When GaAl4As5 in R3m is calculated with r2SCAN, the density is 4.01 g/cm³, the energy above competing phases is 4 meV/atom and the cohesive energy is 3.74 eV/atom.

We ran r2SCAN on CaLaAgSeS2 in R3m and found that its volume is 26 Å³ per atom.

When Al5 Bi3 O12 in Ia-3d is calculated with r2SCAN, the lattice thermal conductivity along a at 300 K by the Boltzmann equation in r2SCAN is 2.19 W/(m K), the lattice thermal conductivity along b at 300 K by the Boltzmann equation in r2SCAN is 2.19 W/(m K), the lattice thermal conductivity along c at 300 K by the Boltzmann equation in r2SCAN is 2.19 W/(m K), the free path beyond which half of the heat is carried at 300 K by the Boltzmann equation in r2SCAN is 12.7 nm, the mean lattice thermal conductivity with one isotope of each element at 300 K by the Boltzmann equation in r2SCAN is 2.20 W/(m K) and the share of the heat-carrying phonons' scattering that is by four-phonon collisions at 300 K by the Boltzmann equation in r2SCAN is 20.3 %.

When TmZr2 in P6/mmm is calculated with r2SCAN, the share of the positive part of the expansion at 300 K that modes with a negative Grüneisen parameter cancel, by r2SCAN is 0.00 % and the mean linear thermal expansion at 300 K in the full quasi-harmonic approximation by r2SCAN is 8.5 10⁻⁶/K.